With GGA-PBEsol, we obtain for Ag on the Zn site (AgZn) (site 2 of 5) in Ca<sub>2</sub>NiZn<sub>7</sub> (#21) (1-in-21 replacement) (remark: doubtful) a substitution energy of 0.1 eV.
With GGA-PBEsol, we obtain for Ga substituting for Ge (site 1 of 3) in HfCo6Ge4Si2 (P312) (1 in 12) a substitution energy of 0.1 eV.
Calculations on GaAl<sub>7</sub>Sb<sub>7</sub>As (#25) with r2SCAN50 (remark: doubtful: it includes the strain energy of another functional's geometry) yield an energy of mixing from GaAl7As8 and GaAl7Sb8 in the Pmm2 structure of 23.98 meV/atom.
With r²SCAN, we obtain for Tl<sub>5</sub>In<sub>3</sub>Te<sub>4</sub> (#156) an energy of mixing from In2Te and Tl2Te in the P-3m1 structure of 5.566 meV/atom.
With HISS+SOC, we obtain for NbVMo<sub>2</sub> (110) (#225) (t<sub>film</sub> = 8.8 Å) a computed band gap of 0.0 eV.
Calculations on Nb<sub>2</sub>VAu<sub>2</sub> (001) (#139) (t<sub>film</sub> = 7.6 Å) with GGA-PBEsol (remark: doubtful) yield a density of states within about 0.2 eV of the Fermi level of 1.116 states/eV per atom.
Calculations on neutral B at an interstitial site (B<sub>i</sub>) in D019 Co<sub>3</sub>Pt (#194) (24-atom supercell, referenced to the pure elements) with PET-OMat-S (machine-learned potential) yield a formation energy of 0.8 eV.
Calculations on Y on the Ca site (YCa) (8-fold site) in Ca<sub>2</sub>Ir<sub>2</sub>GaSi (#99) (1-in-8 replacement) with GGA-PBEsol yield a density of states within about 0.4 eV of the Fermi level of 0.455 states/eV per atom.
With r2SCAN+rVV10, we obtain for MgSc<sub>7</sub>Rh<sub>2</sub>Ag<sub>6</sub> (#107) a density of states within about 0.4 eV of the Fermi level of 0.707 states/eV per atom and an energy of mixing from Sc4RhAg3 and Mg4RhAg3 in the P4/mmm structure of 5.614 meV/atom.
Calculations on ScHfTe<sub>4</sub> (#10) with rMS-RPBEl yield a density of states within about 0.2 eV of the Fermi level of 0.355 states/eV per atom.
With TM, we obtain for isoferroplatinum (FePt<sub>3</sub>) (remark: not the ground state) a density of states within about 0.4 eV of the Fermi level of 0.976 states/eV per atom, a spin polarisation near the Fermi level of -37.03 % and a largest spin moment on one atom of 3.268 μB. In experiments on it, the ordered moment is 3.3 μB (for Fe).
With r²SCAN, we obtain for Fe2Pd8Pt (C2/m) a magnetic moment of 0.9 μB/atom.
With r2SCAN+SOC, we obtain for BaRhPdBi<sub>2</sub> (#2) a density of states within about 0.4 eV of the Fermi level of 0.585 states/eV per atom.
Calculations on a neutral N-site vacancy (VN) in Ca<sub>9</sub>In<sub>3</sub>N<sub>2</sub> (#164) (28-atom simulation cell) with LDA yield a density of states within about 0.4 eV of the Fermi level of 0.846 states/eV per atom.
With r2SCAN+D3(BJ), we obtain for a neutral Ga-site vacancy (VGa) (site 2 of 4) in In<sub>4</sub>Ga<sub>4</sub>Se<sub>7</sub>Te (#1) (32-atom simulation cell) a mean outward shift of the defect site's first shell of neighbours of -0.587 Å and a largest shift of a host atom of 1.561 Å.
With GGA-PBEsol, we obtain for a neutral Gd-site vacancy (VGd) in GdOs<sub>2</sub> (#194) (Gd-rich environment, 36 atoms per supercell) a formation energy of 3.9 eV.